First-principles data

compound	space group	case	functional	remark	¹⁹³Ir isotropic hyperfine coupling constant A_iso [MHz]
rutile GeO2	P42/mnm	Ir on Ge's site, charge 0, spin 1/2, about D2h symmetry, nucleus: Ir with 6 O at 1.94 to 1.97 Å, part of the defect and with the most spin	hybrid DFT (HSE06)	transition-metal guests' couplings missed their lab check; much of the isotropic part may be the PAW potential's error; the PAW potential made test molecules' isotropic parts too large; the orbital term is left out, and may be large; the isotropic part lacks core polarization; in a test radical the isotropic part was over 25% off the all-electron value	-75.1
α-quartz SiO2	P3221	interstitial Ir, charge 0, spin 1/2, about C1 symmetry, nucleus: Ir with 2 O at 1.97 to 2.11 Å and 1 Si at 2.25 Å, part of the defect and with the most spin	DD-PBE0 on HSE06 geometries	transition-metal guests' couplings missed their lab check; much of the isotropic part may be the PAW potential's error; the PAW potential made test molecules' isotropic parts too large; the orbital term is left out, and may be large; the isotropic part lacks core polarization	296
wurtzite GaN	P63mc	interstitial Ir, charge 0, spin 1/2, about Cs symmetry, nucleus: Ir with 3 N at 1.99 to 2.44 Å and 5 Ga at 2.21 to 2.58 Å, part of the defect and with the most spin	PBEsol on HSE06 geometries	transition-metal guests' couplings missed their lab check; much of the isotropic part may be the PAW potential's error; the PAW potential made test molecules' isotropic parts too large; the orbital term is left out, and may be large; the isotropic part lacks core polarization	-35.7